First-principles data

Measurements on GeO2 (amorphous) find an optical gap of 5.63 eV. At the revM06 level, GeO2 (space group Pa-3) shows a theoretical band gap of 5.42 eV.
According to PBEsol+DMFT, SnNb (space group Pm-3m) has a theoretical band gap of 0.00 eV.
According to AM05, Nb3MnFe2 (space group P4/mmm) has a theoretical band gap of 0.00 eV.
At the HISS level, InCuCo (space group I4mm) (under 12 GPa pressure) shows a theoretical band gap of 0.00 eV.
According to DFT-HSE06, AlNiLa2O6 (space group R-3) (spin-paired calculation) has a theoretical band gap of 0.00 eV.
According to DD-r2SCANH, RbAs4N3O6 (space group P6/mmm) has a theoretical band gap of 5.42 eV.
According to HISS, Cr4WTa5 (space group P4/mmm) (under 3 GPa pressure) has a theoretical band gap of 0.00 eV.
At the HSE12+SOC level, AlMg2LiSe4 (space group I-4) shows a theoretical band gap of 3.85 eV.
At the DFT-r2SCAN level, Sr2Pd3ZnGa4 (space group P-4m2) (on the lattice of Sr2Au3ZnGa4) shows a theoretical band gap of 0.00 eV.
At the DFT-r2SCAN level, Al2B6N5P3 (space group P3m1) (-1% axial strain in the [1-100] direction) shows a theoretical band gap of 0.28 eV.
According to DFT-HSE06, PbInScCl6 (space group P312) (+1.5% [0001] uniaxial strain, lateral dimensions fixed) has a theoretical band gap of 4.40 eV.
At the B3LYP level, InScO3 (space group R3m) shows a theoretical band gap of 4.12 eV.
According to GW (G₀W₀@PBEsol), ZnSnSSe (space group P3m1) (+1% (0001) biaxial strain) has a theoretical band gap of 1.46 eV.
At the TM level, V2Al (space group Cmcm) shows a theoretical band gap of 0.00 eV.
According to DFT-PBEsol, MoW2Ge (space group Ama2) has a theoretical band gap of 0.00 eV.
According to OFR2, CoMn4Ta5 (space group P4/mmm) has a theoretical band gap of 0.00 eV.
According to WC, Fe4CrV (space group F-43m) (remark: doubtful) has a theoretical band gap of 0.00 eV.
According to DFT-HSE06, PbFBr (space group C2/m) has a theoretical band gap of 4.01 eV.
At the DFT-HSE06 level, NiPt4Fe4 (space group I4/mmm) shows a theoretical band gap of 0.00 eV.
According to AM05, CoFe3Ni4 (space group P4/mmm) (+4.5% shear strain between [100] and [001]) has a theoretical band gap of 0.00 eV.
According to DFT-HSE06, Mn2GeCl6 (space group C2/m) (↑↑↓↓ spin order) has a theoretical band gap of 4.72 eV.
According to DFT-r2SCAN, ZnPb4Se2Te3 (space group C2/m) (on the lattice of ZnHg4Se2Te3) has a theoretical band gap of 0.00 eV.
According to DFT-HSE06, Zn3HgS3Te (space group R3m) (+0.8% (0001) biaxial strain) has a theoretical band gap of 0.00 eV.
According to mBEEF, AlIn4P4Sb (space group R3m) (+0.5% axial strain in the [0001] direction) has a theoretical band gap of 0.00 eV.